DFT results

| Crystal | Space group | System | Functional | Remark | Result |
|---|---|---|---|---|---|
| amorphous In-Ga-Zn oxide (In:Ga:Zn = 1:1:2) | - | H atom (neighbours Zn at 1.69 Å (which has 3 O), In at 1.90 Å (4 O); nearest O at 2.60 and 2.60 Å) at interstitial H (charge -1; as H on metal; nearest metals Zn at 1.7 Å, In at 1.9 Å, Ga at 2.9 Å, Zn at 3.4 Å and Zn at 3.5 Å) | r²SCAN | such values missed their lab check, which had only other elements; a learned potential made the glass; usually not the lowest form at this charge; the sign means little, as η is near 1 | C_Q(²H) 0.040 MHz; electric-field-gradient (EFG) asymmetry η 0.91 |
| pristine Ru(0001) | - | reaction Ru(EtCp)2 → C14H17Ru* + H* (by C-H scission; Ru(EtCp)2 = bis(ethylcyclopentadienyl)ruthenium) at a full inhibitor layer of ethanethiol (bound by EtSH → C2H5S* + ½ H2; 6.3 per nm²), less one molecule per cell,, 10 Pa gas pressure, 1.57 nm² cell | transition-state theory on rev-vdW-DF2//r2SCAN+rVV10 | not checked against measurements; an unconfirmed saddle; assumes that the H is carried off; with estimated vibrations | log10(net TOF / s⁻¹) at 150 °C, without competing reactions -7.1; log10(net TOF / s⁻¹) at 250 °C, without competing reactions -6.0; log10(net TOF / s⁻¹) at 350 °C, without competing reactions -5.3 |
| Mo$_{3}$Si | Pm$\bar{3}$n, #223 | molybdenum atoms randomly occupying silicon lattice sites, defect-to-lattice-site ratio 3.1:100, corresponding to 12% of the silicon positions | GGA-PBEsol | - | crystal density 9.34 g/cm³; ΔV/V$_{0}$ vs. the defect-free crystal with equal site count (uncertainty ≥ 0.5 percentage points) 1.2 % |
| O vacancy near the interface between monoclinic HfO$_{2}$(001) and amorphous SiO$_{2}$, HfO$_{2}$ on top | - | 5.9 Å into the monoclinic HfO2 from interface 1, total charge 0, reaction: among the atoms of the O vacancy + H2, a step that breaks Hf-H, Hf-H and Hf-H and forms Hf-H and Hf-H | r2SCAN+rVV10 | one path at one site in one model; not checked against measurements | initial-state energy relative to the isolated neutral site and gas-phase H$_{2}$ -1.12 eV; formation energy of the final state from the neutral site and gas-phase H$_{2}$ -0.99 eV |
| pristine Cu(111) | - | reaction Hf(NMe2)4 → Hf(NMe2)3* + NMe2* (Hf(NMe2)4 = tetrakis(dimethylamido)hafnium) at a full inhibitor layer of butylamine (bound by BuNH2 → C4H10N* + ½ H2; 6.1 per nm²), less one molecule per cell,, 10 Pa gas pressure, 1.48 nm² cell | transition-state theory on optB88-vdW//r2SCAN+rVV10 | not checked against measurements; a surface atom is drawn up, over an unknown barrier; from a constrained structure, not a true saddle; the inhibitors move aside, over an unknown barrier; with estimated vibrations | log10(k/s⁻¹) from the adsorbed state at 250 °C -25.2 |
| a-GaZnO (Ga:Zn = 1:5) | - | O atom (neighbours Zn at 1.91 Å (which has 4 O), Zn at 1.96 Å (4 O), Zn at 2.01 Å (4 O), Zn at 2.02 Å (4 O); 3.06 Å from the defect) at an O vacancy (charge +1; the missing O was bonded to 4 Zn; nearest metals Zn at 2.0 Å, Zn at 2.0 Å, Zn at 2.1 Å, Zn at 2.2 Å and Zn at 2.8 Å) | HSE06 on r2SCAN geometries | a learned potential made the glass; it may ionize in a larger cell; this form is never the stable one in HSE06 | s contribution to the local spin moment in the PAW sphere 0.006 electrons; p spin population ρ$_{p}$ inside the atom's PAW sphere 0.031 electrons |
| an O vacancy holding one H in amorphous Ga-Zn oxide (Ga:Zn = 5:1) | - | charge -1, with H bonded to Ga at 1.52 Å, Ga at 1.90 Å, and 2.17 Å from the nearest O | r²SCAN | a learned potential made the glass; this method's wavenumbers just missed their lab check | highest hydrogen mode frequency, harmonic 2126 cm⁻¹; Bader charge on H -0.43 e |
| perovskite SrTiO3 with 4 Ba for Sr in 8 formula units | - | one quasi-random cell, (111) film at +2% biaxial strain, space group Cc, pseudocubic axes a ≤ b ≤ c, single domain at 0 K and fixed strain | r2SCAN+rVV10 with PBEsol's Born charges and ε∞ | this method missed its lab check; for one orientation of the dopants; the cell is polar, so this may be a frozen ferroelectric's response; omits the quantum motion that keeps real SrTiO3 non-polar | secant permittivity along the film normal between ±1 MV/cm 54.4; induced out-of-plane polarisation at a field of 1 MV/cm, in the stiffer sense 4.72 μC/cm2; out-of-plane energy storage density at 1 MV/cm (stiffer polarity) 2.37 J/cm³ |
| ZnInGaO4 | R3m | Hf on Zn's site, ordered model, charge +2, no free-carrier scattering, averaged over directions | HSE06 (partly with r2SCAN force constants) + T-matrix and Boltzmann transport | the same calculation in r2SCAN missed its lab check on dopants that give free carriers; the defect's scattering is probably a little low; the real, disordered material conducts heat much less well | κ$_{lat}$(300 K) at a defect concentration of 1×10¹⁷ cm⁻³ 25.4 W/m·K; κ$_{L}$ at 300 K with 1 × 10¹⁸ defects/cm³ 25.3 W/m·K; 300 K lattice thermal conductivity at a defect density of 1E19 cm-3 24.4 W/m·K; κ$_{L}$ at 300 K with 1 × 10²⁰ defects/cm³ 19.8 W/m·K; lattice part of the thermal conductivity at 300 K with 1 × 10²¹ defects per cm³ 11.0 W/m·K |
| Si | Fd$\bar{3}$m, #227 | struck Si lattice atom, 144-atom simulation box at 0 K, one trajectory at recoil energy 18.8 eV, 4 bonded Si neighbours, knock-on along [-0.49 -1 -0.87] at 56° to the direction towards one of them, Si atom 3.6 Å forward along the recoil axis and 1.4 Å off it | r²SCAN | not checked against measurements | maximum potential energy along the trajectory relative to the perfect crystal 14.85 eV |
| the gas-phase reaction Mo((CH3)3CN)2(N(CH3)2)2 → MoH((CH3)3CN)2(N(CH3)2) + CH3NCH2 | - | - | ωB97M-V//PBE0-D3(BJ) | this method missed its lab check on main-group barriers | activation enthalpy at 298 K (one step) 196.0 kJ/mol |
| first transition state in the aqueous cleavage of the Si-H bond of Si-H at a corner of a ten-atom cage cut from silicon and capped with H, as on a (111) face (a cluster model of silicon) by HF2⁻ | - | 3 further explicit waters, etchant at 1 mol/L, associative path; at this point: Si-F forms and 2 H transfers | B3LYP-D4/C-PCM | - | length of the Si–H bond to the leaving group 1.489 Å; magnitude of the imaginary frequency ν‡ 152 cm⁻¹; d(Si–F) of the forming bond 2.148 Å; angle θ between the incipient bond and the bond to the leaving group (LG) 82 deg |